The (010) facet of BeZnSTe in Cm, no. 8 (7.7 Å thin film) was studied in HSE06@PBE, where its calculated energy band gap equals 3.21 eV.
Within PET-OMAD-S (machine-learned potential), the (001) facet of Sc$_{2}$InN$_{3}$ in Immm, no. 71 (9.6 Å thin film) is found to have a surface energy γ of 2.66 J m-2.
Within r²SCAN, Sn$_{3}$O$_{4}$ in P4$_{2}$/mbc, no. 135 is found to have a CBM effective mass of 0.33 m₀.
Ca replacing Na (site 2 of 2) in NaS in Cmcm, no. 63 (25% Ca-doped, under +1.5% (11$\bar{2}$0) epitaxial strain) was studied in PBE+D3(BJ), where its calculated width of the largest electronic gap close to E$_{F}$ equals 0.554 eV and its calculated energy separation between the highest filled and lowest empty states equals 0.000 eV.
Within GGA-PBE, the (100) facet of LaIr$_{2}$As$_{2}$ in P4/nmm, no. 129 (6.5 Å thin film) is found to have a WF of 3.87 eV.
Within LDA, Zn replacing Al in NaTl-type LiAl (12.5% Zn substitution) (remark: doubtful) is found to have an average DOS within approximately ±0.4 eV of the Fermi level of 0.167 states/eV per atom.
Within HSE06@PBE, a sheet of Sb$_{4}$S$_{5}$Se in Cm, no. 8 (2-layer slab) (remark: doubtful) is found to have an electron affinity χ of 4.70 eV.
rhombohedral InGaAl2O6 in R3, no. 146 was studied in r²SCAN, where its atomic volume equals 10.3 Å3/atom.
Within GGA-PBE, ZnGeO$_{3}$ in R32, no. 155 is found to have an atomic volume of 10.2 Å3/atom.
YFe$_{2}$Si$_{2}$ in I4/mmm, no. 139 was studied in GGA-PBE (remark: doubtful: it includes the strain energy of another functional's geometry), where its heat of formation equals -0.66 eV/atom.
Within PET-OMat-S (machine-learned potential), Cd$_{2}$Sn$_{2}$As$_{3}$P in C2, no. 5 is found to have a transverse sound velocity v$_{t}$ of the polycrystalline aggregate of 2.123 km s⁻¹ and an elastic-constant Debye temperature T$_{D}$ of 230.2 K.
Within GGA-PBEsol, MnVSi$_{2}$ in P2$_{1}$, no. 4 is found to have a heat of formation of -0.50 eV/atom.